According to HSE06 hybrid DFT, missing O atom with S added, near the boundary of amorphous SiO2 on amorphous InGaZnO4 (1.2 Å into the a-InGaZnO4 from interface 2) (remark: one site in one model; includes a wider rearrangement of the stack; a lower structure may be missing; not checked against measurements) has a binding energy (positive if bound) relative to a free S atom (Fermi level at the VBM of amorphous InGaZnO4) of 0.46 eV and a binding energy (positive if bound) relative to a free S atom (Fermi level at mid-gap of amorphous InGaZnO4) of 3.09 eV.

At the LAK on r²SCAN geometries level, an O atom (bonded to 2 Ga and 1 Zn; 3.54 Å from the defect) at an O vacancy holding one H (charge +1; as H on metal; the missing O was bonded to 3 Ga; nearest metals Ga at 1.7 Å, Ga at 2.0 Å, Ga at 2.2 Å, Ga at 3.5 Å and Ga at 3.5 Å) in a-In–Ga–Zn–O with cation ratio In:Ga:Zn = 1:3:2 (remark: such values missed their lab check; a learned potential made the glass; the sign means little, as η is near 1) shows a quadrupole coupling C_Q of ¹⁷O of -4.30 MHz.

At the r2SCAN meta-GGA level, AlN in P63mc (wurtzite structure, in shear on (10-10) along [-12-10], other stresses relaxed) shows a true shear stress (at 1.4% shear strain) of 1.91 GPa, a true shear stress (at 3.5% shear strain) of 4.72 GPa, a true shear stress (at 7% shear strain) of 9.18 GPa, a true shear stress (at 10.5% shear strain) of 13.0 GPa, a true shear stress (at 14% shear strain) of 16.2 GPa and a true shear stress (at 17.5% shear strain) of 18.5 GPa.

According to RPBE, diffusion of the interstitial C in bulk CsCl-type NiAl (remark: not checked against measurements) has a migration barrier of 0.41 eV.

At the PBE0-D3(BJ)//ωB97X-D3(BJ) level, the gas-phase dissociative ionization e⁻ + EtCOOH → CH3CHC(O)OH + H⁺ + 2 e⁻ (parent molecule: propionic acid) shows a thermochemical threshold energy at 0 K of 17.40 eV.

According to r²SCAN+rVV10, NF3 adsorbate on a clean TiN(100) substrate (0.86 intact molecules per nm²) (remark: the program warned about an electronic state; at best metastable, as a reacted form is lower in r2SCAN+rVV10) has a net Bader charge on the adsorbate of -0.11 e and a work function change on adsorption of 0.00 eV.

According to r2SCAN meta-GGA, an In atom (bonded to 5 O; to 6 O without the defect; 3.98 Å from the defect) at an O vacancy holding one H (charge +1; as H on metal; the missing O was bonded to 2 Ga and 1 Zn; nearest metals Ga at 1.8 Å, Ga at 2.0 Å, Zn at 2.7 Å, Zn at 2.9 Å and Zn at 3.2 Å) in amorphous InGaZnO4 generated with a cooling rate of 3 K/ps (remark: not checked against measurements; a learned potential made the glass; without the cell's charged background, about 0.2 eV higher per unit of positive charge; with the core hole its sign may differ) has an initial-state In 1s binding-energy shift (relative to its element's mean in the defect-free film) of 0.07 eV and an initial-state In 1s binding-energy shift (relative to the same atom without the defect) of 0.56 eV.

According to HSE06 hybrid DFT, a single Cl-for-O substitution in amorphous-phase Ga2O3 (former O site (4 × Ga, originally 1.86, 1.94, 2.05, 2.08 Å), EF at CB edge, vs. 1/2 Cl2 and 1/2 O2) (remark: a learned potential made the glass; not checked against measurements; one site in one model; the ion has left its site, so it's more like an interstitial near a neutral vacancy; includes a lasting rearrangement of the glass) has a formation energy (charge -1) of 3.09 eV.

At the transition-state theory on optB88-vdW//r²SCAN+rVV10 level, the reaction Ru(chd)(CO)3 → Ru(chd)(CO)2* + CO (Ru(chd)(CO)3 = tricarbonyl(1,3-cyclohexadiene)ruthenium) at a full inhibitor layer of (dimethylamino)trimethylsilane (bound by SiMe3(NMe2) + H* → SiC3H9* + C2H7N; 2.8 per nm²), less one molecule per cell, on amorphous SiO2 with 4.1 OH per nm² (1.45 nm² cell, gas at 10 Pa) (remark: not checked against measurements; a product has no bond to the surface, and might desorb; one patch of a glass that a learned potential made; the slab has a lower form; with estimated vibrations) shows a log10 of the reverse rate constant in s⁻¹ (250 °C) of 11.3, a Arrhenius activation energy of desorption of the gaseous product (250 °C) of 0.23 eV and a log10 of the rate constant of desorption of the gaseous product in s⁻¹ (250 °C) of 11.2.

At the scalar-relativistic r²SCAN level, an isolated neutral B–Cl atom pair (lowest electronic state found, interaction energy divided by the bare nuclear Coulomb repulsion) (remark: not checked against measurements) shows a screening function (0.7 Å apart) of 0.0581, a screening function (0.8 Å apart) of 0.0422, a screening function (0.9 Å apart) of 0.0280, a screening function (1 Å apart) of 0.0169, a screening function (1.1 Å apart) of 0.00875 and a screening function (1.2 Å apart) of 0.00295.

According to r2SCAN meta-GGA, aluminum diffusing by the vacancy mechanism in hexagonal ZrB2 in P6/mmm, No. 191 (on the Zr sublattice, in a pair with one Zr vacancy) (remark: not checked against measurements; may not be converged with the cell's size) has a solute-vacancy binding energy (positive if they attract) of 0.04 eV.

According to rev-vdW-DF2, Ni–ring bond cleavage in Ni(cyclo[CCHCHCHCH])(CH2CHCH2)* on Ni(111) to give adsorbed Ni(CH2CHCH2) and adsorbed cyclo[CCHCHCHCH] (remark: this method missed its lab check; no saddle, and the path may rise further; the top lies below the separated reactants or products) has an energy of the proposed path's top above the adsorbed reactant of 0.84 eV.

At the RPBE//rev-vdW-DF2 level, SiBr2Cl2 adsorbed on Si-terminated tetragonal MoSi2(112) (remark: the same calculation in rev-vdW-DF2 missed its lab check) shows an adsorption energy (negative if bound) of 0.23 eV and a formation energy (against HCl(g), SiH4(g), HBr(g) and H2(g)) of -2.45 eV.

At the r²SCAN+rVV10 level, wurtzite-structure GaN with 41.7% of its cation sites occupied by Sc ((0001) epitaxial film, +3% biaxial strain, alloy modeled by one Ga28Sc20N48 SQS) shows a volume per cation site of 25.28 Å³, a c/a ratio of 1.443, a mean internal parameter u of 0.4107 and a mean in-plane stress (positive if tensile) of 6.4 GPa.

At the rev-vdW-DF2 level, the reaction Ru(EtCp)(dmpd)* → Ru(cyclo[C(CH2CH2)CHCHCHCH])(dmpd)* + H* on Ru(10-11) (dmpd: 2,4-dimethylpentadienyl) (remark: this method puts whole depositions too far uphill) shows a reaction energy (each species adsorbed separately) of -3.53 eV.

According to PBE0-D3(BJ)/SMD//B3LYP-D4, Si-Si bond cleavage in SiF3-SiH3 (a cluster model of silicon) by OH⁻ in aqueous solution (3 extra explicit H2O, [etchant] = 1 M, associative pathway) (remark: this method missed its lab check; the change with temperature is unreliable) has a log10 of the Eyring rate per bond in s⁻¹ (80 °C, 1 mol/L of etchant) of 2.3.

According to HSE06 hybrid DFT, As on O's site in monoclinic HfO2 in P21/c (threefold O site, charge -1, As relaxed off the site) has a distance from As to Hf (the 2 nearest Hf among the neighbors of As and of its starting site) of 2.45 Å, a stretching force constant between As and Hf (the 2 nearest Hf among the neighbors of As and of its starting site) of 12.2 eV/Å², a distance from As to Hf (the 3rd nearest Hf among the neighbors of As and of its starting site) of 2.64 Å, a stretching force constant between As and Hf (the 3rd nearest Hf among the neighbors of As and of its starting site) of 5.1 eV/Å², a distance from As to O (the nearest O among the neighbors of As and of its starting site) of 2.79 Å and a stretching force constant between As and O (the nearest O among the neighbors of As and of its starting site) of 3.9 eV/Å².

At the DFT (PBEsol) level, the Σ3 (111)[1-10] symmetric tilt grain boundary in bcc Nb (remark: not checked against measurements; a lower structure of the clean boundary exists) shows a work of separation of 3.83 J/m².

According to r²SCAN-D4/SMD//B3LYP-D4, Si–N bond cleavage in the silicon oxynitride cluster model Si(OSiH3)3-NHSiH3 by HF in aqueous solution (1 M etchant, 3 more waters treated explicitly, associative channel, distinct from the lowest-lying path found) (remark: this method missed its lab check; ωB97M-V's Si-N barriers are far below those from measured etch rates) has a Gibbs energy barrier at 25 °C (largest rise from the reactants or any minimum reached first) of 58.9 kJ/mol.

According to PBEsol + non-self-consistent spin-orbit coupling on rescaled r²SCAN geometries, a free-standing 0.81 nm diameter [2-1-10] nanowire of Os in P63/mmc (10 atoms per repeat, 300 K, current along the wire) (remark: not checked against measurements; functionals differ widely on its moments; its moments gain little, and may vanish with more k-points) has a ballistic conductance (Fermi level shifted by -0.2 eV) of 8.61 G₀, a ballistic conductance (Fermi level shifted by -0.1 eV) of 9.13 G₀, a ballistic conductance (Fermi level shifted by +0.1 eV) of 8.76 G₀ and a ballistic conductance (Fermi level shifted by +0.2 eV) of 8.88 G₀.

According to LAK on r²SCAN geometries, an O atom (bonded to 4 In; to 5 In without the defect; 3.53 Å from the defect) at an O vacancy holding one H (charge +1; as H on metal; the missing O was bonded to 3 In and 1 Zn; nearest metals In at 2.0 Å, Zn at 2.5 Å, In at 2.6 Å, In at 2.8 Å and In at 3.0 Å) in In-Zn-O in the amorphous phase (In:Zn at. ratio 5:1) (remark: such values missed their lab check; a learned potential made the glass) has a quadrupole coupling C_Q of ¹⁷O of -1.76 MHz.

At the r2SCAN meta-GGA level, Si on C's site near the interface of SiO2 on 4H-SiC(11-20) (3.7 Å into the 4H-SiC from interface 2, at a site bonded to 4 Si) (remark: one site in one model; includes a wider rearrangement of the stack; not converged with the cell's size; its depth differs with its charge; the same calculation in HSE06 missed its lab check) shows a transition level above valence band of 4H-SiC (+4/+3) of 0.45 eV, a transition level above valence band of 4H-SiC (+3/+2) of 0.61 eV and a transition level above valence band of 4H-SiC (+2/0) of 1.17 eV.

At the HSE06 on r²SCAN geometries level, cubic BN in F-43m, No. 216 (under (111)[-1-12] shear, all other stress components relaxed) (remark: the same calculation in r2SCAN missed its lab check) shows an ideal shear strength (estimated at r2SCAN's peak strain) of 102.0 GPa.

At the r²SCAN-D4//ωB97X-D3(BJ) level, the gas-phase dissociative ionization e⁻ + MoO2Cl2(SMe2) → MoO2Cl(SMe2) + Cl⁺ + 2 e⁻ (remark: not checked against measurements) shows a thermochemical threshold energy at 0 K of 16.59 eV.